First-principles data

Ba2SrAs2 (P-3m1) / PET-OMAD-S (machine-learned potential) / lowest optical phonon frequency at Γ (imaginary shown as negative): 66.91 cm-1
Hf2MgN (Cmcm) / PBEsol / lowest optical phonon frequency at Γ (imaginary shown as negative): 58.32 cm-1
Ti2Pt2NiCuAl2 (P-4m2), external pressure of 10 GPa / PBEsol / lowest optical phonon frequency at Γ (imaginary shown as negative): 32.79 cm-1
Ti4WRu3 (I4/mmm) / PBEsol / lowest optical phonon frequency at Γ (imaginary shown as negative): 134.3 cm-1 / phonon-induced electrical resistivity parallel to the basal plane at 300 K: 17.43 μΩ·cm / phonon-induced electrical resistivity in the c direction at 300 K: 25.16 μΩ·cm / electron-phonon coupling parameter: 0.518 / electron mean free path at 300 K: 5.997 nm
δ′-NbN (P63/mmc), +1.6% uniaxial strain along [0001] / SevenNet-l3i5 (machine-learned potential) / lowest optical phonon frequency at Γ (imaginary shown as negative): 158.8 cm-1
AuCu4 (I4/m) / HSE06 / lowest optical phonon frequency at Γ (imaginary shown as negative): 112.0 cm-1
SrLaAu2P2 (P-3m1), on the lattice of SrLaPt2P2 / HSE06 / lowest optical phonon frequency at Γ (imaginary shown as negative): 63.36 cm-1
Zr3InN (Pm-3m) / rVV10 / lowest optical phonon frequency at Γ (imaginary shown as negative): 133.3 cm-1
Sc2HgIn (Fm-3m) / BEEF-vdW / lowest optical phonon frequency at Γ (imaginary shown as negative): 88.13 cm-1
In2Ga2BAs5 (I-4m2) / PBEsol / lowest optical phonon frequency at Γ (imaginary shown as negative): 43.21 cm-1
Tl3BiS4 (I4/mmm) / r2SCAN / lowest optical phonon frequency at Γ (imaginary shown as negative): -91.28 cm-1
Ca2PtNiGe2 (P-4m2) / HISS / lowest optical phonon frequency at Γ (imaginary shown as negative): 22.97 cm-1
Hf2V3Mn (R-3m) / optPBE-vdW / lowest optical phonon frequency at Γ (imaginary shown as negative): 140.8 cm-1
CdAs2 (I4122) / LDA / lowest optical phonon frequency at Γ (imaginary shown as negative): 48.65 cm-1
CaPdGa2Ge (I4mm) / r2SCAN / lowest optical phonon frequency at Γ (imaginary shown as negative): 100.2 cm-1
Pd3Si (Pm-3m) / r2SCAN / lowest optical phonon frequency at Γ (imaginary shown as negative): -90.55 cm-1
Ti2ZnGe (I4/mmm) / HSE06 / lowest optical phonon frequency at Γ (imaginary shown as negative): 176.7 cm-1
RbBrF2 (P63/mmc), (0001) biaxial strain, ε = -1% / AM05 / lowest optical phonon frequency at Γ (imaginary shown as negative): 12.68 cm-1
Hf3MoRu2 (P4/mmm) / PBEsol / lowest optical phonon frequency at Γ (imaginary shown as negative): 75.79 cm-1
HfZr2SiO8 (P-42m), at the lattice parameters of HfZr2TiO8 / PBEsol / lowest optical phonon frequency at Γ (imaginary shown as negative): 87.85 cm-1 / mean clamped-ion dielectric constant: 5.026 / polarization-averaged long-wavelength refractive index: 2.242 / signed birefringence (nε − nω): -0.010
Ti2CoH2 (I4/mmm) / PBEsol / lowest optical phonon frequency at Γ (imaginary shown as negative): 193.4 cm-1
LiIn2AsTe2 (I-4m2) / r2SCAN+D4 / lowest optical phonon frequency at Γ (imaginary shown as negative): 42.04 cm-1
Cs2SnBrCl3I2 (Fmm2), (100) biaxial strain, ε = +1% / r2SCAN / lowest optical phonon frequency at Γ (imaginary shown as negative): 10.17 cm-1 / mean clamped-ion dielectric constant: 3.238 / polarization-averaged long-wavelength refractive index: 1.799
CdZn3S3Se (R3m) / r2SCAN / lowest optical phonon frequency at Γ (imaginary shown as negative): 41.57 cm-1 / mean clamped-ion dielectric constant: 5.682 / polarization-averaged long-wavelength refractive index: 2.384